1. K2SnTe5 (I4/mcm): r²SCAN+rVV10 shear modulus G 13 GPa, Young's modulus 33 GPa
2. cubic Au₇Pd (No. 225): r²SCAN shear modulus G 25 GPa, Young's modulus 72 GPa
3. tetragonal GaPd₅P (No. 123): GGA-PBEsol shear modulus G 74 GPa, Young's modulus 196 GPa
4. monoclinic magnesium perchlorate (No. 14): r²SCAN+rVV10 shear modulus G 24 GPa, Young's modulus 60 GPa
5. BaIrGe3 (I4mm): r²SCAN shear modulus G 48 GPa, Young's modulus 122 GPa
6. Ni7PdSn8 (P-1): r²SCAN shear modulus G 49 GPa, Young's modulus 129 GPa
7. rhombohedral ZnHgTeSe (No. 160): r²SCAN+rVV10 shear modulus G 18 GPa, Young's modulus 49 GPa
8. orthorhombic AgPtLa (No. 63): GGA-PBEsol shear modulus G 27 GPa, Young's modulus 73 GPa
9. tetragonal WTi₂Ge₂ (No. 127): r²SCAN shear modulus G 89 GPa, Young's modulus 228 GPa
10. tetragonal Cu₂LaSb₂ (No. 129): r²SCAN+rVV10 shear modulus G 28 GPa, Young's modulus 75 GPa
11. tetragonal ZrCu₄Te₄ (No. 121): r²SCAN shear modulus G 29 GPa, Young's modulus 74 GPa
12. orthorhombic La₂GeSi₂ (No. 63): r²SCAN shear modulus G 44 GPa, Young's modulus 112 GPa